DD-PBE0 on HSE06 geometries run on diamond cubic silicon, complex formed by zinc at a substitutional site and germanium at a substitutional site, charge 0, spin 1, about Cs symmetry, nucleus: Si with 3 Si at 2.35 to 2.36 Å and 1 Ge at 2.40 Å, 2.4 Å from the atom with the most spin, mean of 2 alike (remark: the ground state is unsure; the isotropic part lacks core polarization) finished: isotropic hyperfine constant a(²⁹Si) = -1.47 MHz, anisotropic part b of the silicon-29 hyperfine interaction (where A∥ = a + 2b) = -2.49 MHz